| Compound | Method | Remark | O coverage [ML] |
|---|---|---|---|
| O/Ru(0001) (1 L O₂ at 250 K) | kinetic Monte Carlo on PET-MAD (a learned potential) | - | 0.34 |
| oxygen on Pt(111), after 300 L of O2 at 600 K | kinetic Monte Carlo on the mean of r2SCAN and BEEF-vdW | a saddle wasn't confirmed | 0.042 |
| O/W(110) (1.5 L O₂ at 200 K) | kinetic Monte Carlo on PET-MAD (a learned potential) | - | 0.47 |
| O_ads on Au(111) covered with one monolayer of Pd and then dosed with 30 L of O₂ at 400 K | kinetic Monte Carlo on the mean of r2SCAN and BEEF-vdW | - | 0.19 |
| O/Co(0001) (3 L O₂ at 350 K) | kinetic Monte Carlo on PET-MAD (a learned potential) | - | 0.47 |
| O_ads on Ru(0001) covered with one monolayer of Pt and then dosed with 3 L of O₂ at 400 K | kinetic Monte Carlo on PET-MAD (a learned potential) | - | 0.40 |